DFT results

Q: What does SevenNet-0 (machine-learned potential) give for D03-ordered AlFe3 (+2% biaxial strain in the (001) plane)?
A: The energy difference ΔE with respect to the unstrained lattice is 3.164 meV atom⁻¹ and the direction-averaged in-plane stress σip (positive for tension) is 2.234 GPa.